Within HSE06 on r2SCAN geometries, Y on Ga's site at the threading edge (a-type) dislocation in GaN (space group P63mc) (Burgers vector 1/3⟨11-20⟩, line along [0001], glide plane (1-100), core structure: 5/7 ring, one defect per 10.4 Å of line) (remark: the same calculation in r2SCAN missed its lab check in Si) is found to have a defect–dislocation binding energy at E<sub>F</sub> = E<sub>V</sub> + 1.6 eV, positive for attraction of 1.82 eV and a defect–dislocation binding energy at E<sub>F</sub> = E<sub>V</sub> + 2.8 eV, positive for attraction of 2.37 eV.

Within r2SCAN+rVV10, the band of the Si-H stretch of SiH bonded to two Ge and Si (one mode per cell) at the reacting site after the step SiH3CH3(g) → SiH2CH3* + H* (at the two atoms of one dimer (bare Si and bare Si)) on bare Si<sub>0.5</sub>Ge<sub>0.5</sub>(001)-2×1 (cell covering 2.5 square nanometres) (remark: the product may have lower forms) is found to have an average length of the stretching bonds of 1.493 angstrom and a Cartesian harmonic force constant k coupling the two atoms along their bond of 16.1 eV/Å².

Within r2SCAN+rVV10, the reaction Zr* + 4 F* + 2 HNMe2(g) → Zr vacancy + ZrF2(NMe2)2(g) + 2 HF(g) at a top Zr atom (originally bonded to 6 F) on β-ZrF4(-111) (1.80 nm² cell) (remark: this method missed its lab check on which materials etch) is found to have an overall reaction energy, normalized per atom removed of 5.06 eV.

Within hybrid DFT (HSE06), a complex of an Al-for-Si substitution and a S-for-O substitution in quartz (SiO<sub>2</sub>) (space group P3<sub>2</sub>21, #154) (0 charge state, S = 1/2, symmetry close to C1) is found to have a total net spin on aluminum atoms of -0.01 electrons, a total net spin on oxygen atoms of 0.16 electrons, a total net spin on sulfur atoms of 0.84 electrons and a total net spin on silicon atoms of 0.01 electrons.

Within ωB97M-V/C-PCM//B3LYP-D4, the aqueous cleavage of the Ta-N bond of TaO(OH)2-NHTaO(OH)2 (a cluster model of the oxidised surface of a nitride of Ta) by F⁻ (3 further explicit waters, etchant at 1 mol/L, a path on which the metal first binds the new group) (remark: this method missed its lab check; includes the metal's uptake of water; the metal may hold too few waters; forms with a further bridge, which can be much lower, were left out) is found to have a ΔG(separated reactants → reactant complex) at 25 °C of -119.1 kJ mol⁻¹, a ΔG<sub>TS1</sub> relative to the sum of the isolated reactants (Ta–F bond making, T = 25 °C) of -124.8 kJ mol⁻¹, a ΔG of the intermediate vs. separated reactants (bond intact, new ligand other than H2O on the metal, 25 °C) of -204.5 kJ mol⁻¹, a G(TS2) − G(separated reactants) for the Ta–N bond-breaking step at 25 °C of -161.7 kJ mol⁻¹ and a Gibbs free energy of the product complex relative to the separated reactants at 25 °C of -232.4 kJ mol⁻¹.

Within B2GP-PLYP-D3(BJ)//ωB97X-D3(BJ), gaseous Hf(OMe)3(OSiMe3) (name: trimethoxo(trimethylsiloxo)hafnium) (remark: not checked against measurements) is found to have a vertical IE of 9.61 eV and an adiabatic ionisation potential (AIP) of 8.76 eV.

Within DFT (r2SCAN), a Ga atom (bonded to 4 O; 3.62 Å from the defect) at an O vacancy (charge 0; the missing O was bonded to 1 In and 3 Zn; nearest metals Zn at 1.5 Å, Zn at 1.6 Å, Zn at 1.6 Å, In at 2.4 Å and Zn at 3.6 Å) in amorphous In-Ga-Zn oxide (In:Ga:Zn = 1:1:4) (remark: such values missed their lab check; a learned potential made the glass; the sign means little, as η is near 1) is found to have a ⁷¹Ga NMR quadrupolar coupling parameter C_Q of 10.3 MHz and an asymmetry parameter η of the electric field gradient tensor of 0.98.

The 13 O atoms (those within 4 Å of the defect) at an O vacancy (charge +2; the missing O was bonded to 3 Ga; nearest metals Ga at 2.2 Å, Ga at 2.2 Å, Ga at 2.8 Å, Ga at 2.9 Å and Ga at 3.5 Å) in amorphous In-Ga oxide (In:Ga = 1:1) was studied in DFT (r2SCAN) (remark: not checked against measurements; a learned potential made the glass; without the cell's charged background, about 0.2 eV higher per unit of positive charge), where its average initial-state O 1s core-level binding energy shift relative to the same atoms in the defect-free structure equals 0.19 eV.

Within optB86b-vdW on r2SCAN geometries, solute Sb atoms in TaC (space group Fm-3m, #225) (chemical-potential range limited by precipitation of the pure elements or by vacancies forming spontaneously, without other compounds as competing phases) (remark: the same calculation in r2SCAN missed its lab check; may not be converged with the cell's size; this route is in doubt) is found to have a Ta-rich equilibrium activation enthalpy of diffusion via V_C, with its most stable site as the zero of energy of 5.57 eV and a C-rich equilibrium activation enthalpy of diffusion via V_C, with its most stable site as the zero of energy of 7.35 eV.

Within LAK on r2SCAN geometries, an In atom (bonded to 4 O; to 5 O without the defect; 2.43 Å from the defect) at an O vacancy (charge +2; the missing O was bonded to 3 In; nearest metals In at 2.3 Å, In at 2.4 Å, In at 3.3 Å, In at 3.4 Å and In at 4.0 Å) in amorphous In<sub>2</sub>O<sub>3</sub> (remark: such values missed their lab check, which had only other elements; a learned potential made the glass; includes a lasting rearrangement of the glass) is found to have a ¹¹⁵In NQCC (C_Q) of 128 MHz.

An Au-for-Ti substitution in tetragonal SrTiO<sub>3</sub> (space group I4/mcm, #140) (charge -2, spin 1/2, about C1 symmetry, nucleus: Ti with 6 O at 1.84 to 2.07 Å, 3.87 Å from the atom with the most spin) was studied in r2SCAN on HSE06 geometries (remark: not checked against measurements; this charge is never the stable one; some of the distortion may be the host's own), where its ⁴⁷Ti QCC equals -26.9 MHz.

Within binary-encounter-Bethe (BEB) theory on G0W0 levels//ωB97X-D3(BJ), gaseous InCl2(NEt2) (name: dichloro(diethylamido)indium) (remark: this method missed its lab check) is found to have a peak value of the total electron ionisation cross-section Q<sub>ion</sub> of 24.8 Å².

Within transition-state theory on RPBE, the isolated Pd adatom on Ni(111) at an A step (square microfacet) (remark: the same calculation in r2SCAN+rVV10 missed its lab check on barriers; only a scale, as the barrier is under 3 kT) is found to have a rate constant k(25 °C) per path for terrace hops of 9.9e+10 s⁻¹, a rate constant k(100 °C) per path for terrace hops of 1.7e+11 s⁻¹, a rate constant k(250 °C) per path for terrace hops of 3.2e+11 s⁻¹ and a rate constant k(400 °C) per path for terrace hops of 4.5e+11 s⁻¹.

The reaction La-O + H2S → La-SH + H-O of one molecule with one La-O bond in amorphous La2Si2O7 (at one 2.41 Å bond picked for a low transition state, with the attacked La bonded to 7 O, and the leaving O to 1 Si and 2 La at angles of 97° and 121° to the bond) was studied in transition-state theory on r2SCAN+rVV10 (remark: not checked against measurements; a learned potential made the glass; other bonds change too; may be several orders of magnitude too high; the search is unsure in glasses with a metal; includes the molecule's move from another atom, where it may react more easily; the attacked bond doesn't fully break; no tunnelling or back reaction), where its log10 of the first-order rate constant in s⁻¹ at 25 °C for a molecule adjacent to the bond equals 11.7.

Within LAK on r2SCAN geometries, an O atom (bonded to 3 Ga; 2.81 Å from the defect) at interstitial H (charge -1; as H on metal; nearest metals Ga at 1.6 Å, Ga at 2.0 Å, Ga at 2.7 Å, Ga at 2.9 Å and Ga at 2.9 Å) in amorphous Ga<sub>2</sub>O<sub>3</sub> (remark: such values missed their lab check; a learned potential made the glass; usually not the lowest form at this charge) is found to have a ¹⁷O NMR quadrupolar coupling parameter C_Q of 6.00 MHz.

Sb diffusion via vacancies in Al (space group Fm-3m, #225) (substitutional on the Al site, paired with V_Al) was studied in RPBE on r2SCAN geometries (remark: not checked against measurements), where its E<sub>m</sub> (3D) equals 0.63 eV, its highest transition-state energy among the impurity hops, referenced to the ground-state impurity–vacancy complex equals 0.34 eV and its solute–vacancy binding energy (positive = attractive) equals 0.32 eV.

an O-vacancy defect near the HfO<sub>2</sub>(100) (orthorhombic)/SiO<sub>2</sub> (amorphous) interface (1.8 Å deep on the o-HfO<sub>2</sub> side of interface 1, site bound to 3 Hf) was studied in hybrid DFT (HSE06) (remark: one site in one model), where its M<sub>tot</sub> (spin) for charge state -2 equals 0.00 μB and its nearest Hf–Hf spacing across the vacancy for q = -2 equals 3.34 angstrom.

Within PBE0-D3(BJ)/SMD//B3LYP-D4, the aqueous cleavage of the Si-O bond of Si(OH)3-OAs(OH)2 (a cluster model of arsenic-doped oxide) by HF with HCl (associative mechanism, 3 additional explicit waters, preformed etchant complex at 1 mol/L) (remark: this method missed its lab check) is found to have a ΔG(separated reactants → reactant complex) at 25 °C of 3.3 kJ mol⁻¹, a Gibbs energy of activation for TS1 measured from the separated reactants (Si-F formation and H transfer, 25 °C) of 45.3 kJ mol⁻¹, a G<sub>rel</sub> of the 1st intermediate (adduct, T = 25 °C, referenced to separated reactants) of 19.7 kJ mol⁻¹, a G<sub>rel</sub> of intermediate 2 (adduct, 25 °C, reference: reactants at infinite separation) of 37.6 kJ mol⁻¹, a relative Gibbs energy of intermediate 3 (adduct, 25 °C, separated reactants = 0) of 16.1 kJ mol⁻¹ and a Gibbs free energy of the fourth transition state (Si-O bond cleavage) relative to the separated reactants at 25 °C of 28.8 kJ mol⁻¹.

aqueous OH⁻ etching of the ring Si–Si bond SiH(OH)-SiH<sub>2</sub> in SiH(OH)(SiH<sub>2</sub>)<sub>5</sub>, a cluster model of a-Si (with 3 extra explicit water molecules and 1 M etchant, via an associative route) was studied in ωB97M-V/C-PCM//B3LYP-D4 (remark: this method missed its lab check), where its Δ‡G at 25 °C (greatest increase from the reactants or any preceding local minimum) equals 47.1 kJ mol⁻¹ and its log10(k<sub>Eyring</sub>/s⁻¹) per bond at 25 °C with 1 mol/L etchant equals 4.5.

Within HISS, an O-vacancy defect near the Hf<sub>0.5</sub>Zr<sub>0.5</sub>O<sub>2</sub>(100) (orthorhombic)/Al<sub>2</sub>O<sub>3</sub> (amorphous) interface (3-coordinated site (all Al) in amorphous Al<sub>2</sub>O<sub>3</sub>, 4.2 Å away from interface 1) (remark: one site in one model; a metastable level in HSE06; not converged with the cell's size; a lower structure may be missing; the same calculation in HSE06 missed its lab check) is found to have a position of the +2/+1 level above the valence-band top of orthorhombic Hf<sub>0.5</sub>Zr<sub>0.5</sub>O<sub>2</sub> of 4.43 eV.

Within rev-vdW-DF2, the reaction Al(acac)Cl* → Al(acac)* + Cl* on Al/Cu-terminated θ-CuAl2(101) (acac: acetylacetonate) is found to have an Al–Cl distance in the transition state, breaking bond of 3.06 angstrom, an abs(ν<sub>imag</sub>) at the TS, rigid slab of 42 cm⁻¹, a net adsorbate charge at the transition state from Bader analysis of 0.08 e and a ZPVE correction to the forward barrier height of 0.01 eV.

An O atom (bonded to 4 Zn; 3.37 Å from the defect) at an O vacancy (charge 0; the missing O was bonded to 4 Zn; nearest metals Zn at 1.7 Å, Zn at 1.7 Å, Zn at 1.8 Å, Zn at 2.4 Å and Zn at 3.2 Å) in In-Zn-O in the amorphous phase (In:Zn at. ratio 1:5) was studied in DFT (r2SCAN) (remark: not checked against measurements; a learned potential made the glass; with the core hole its sign may differ), where its initial-state O 1s core-level binding energy shift relative to the O average in the defect-free film equals 0.35 eV and its O 1s BE shift (initial state only, same atom, defective minus pristine) equals 0.08 eV.

A complex of a Mg-for-Si substitution and a S-for-C substitution in 4H-SiC (4H polytype, charge 0, C3v symmetry, local vibrational mode: the highest of 3, mostly of atoms other than the defect's Mg, 2-fold degenerate) was studied in HSE06 at r2SCAN's lattice (remark: may lie within the host's longitudinal optical band), where its harmonic frequency equals 984 cm⁻¹.

A C atom (in C3H7O; bonded to H, O and 2 C) of the adsorbed product of the step Ti(OiPr)4 → Ti(OiPr)3* + OiPr* on pristine monoclinic HfO<sub>2</sub>(-111) (coverage 0.76 × 10¹⁴ cm⁻²) was studied in r2SCAN ΔSCF on r2SCAN+rVV10 geometries (remark: its lab check passed, but had no case like this; the product may have lower forms), where its C 1s core ionization energy (relative to the vacuum level of the surface with no adsorbate, calibrated using one experimental peak) equals 291.20 eV.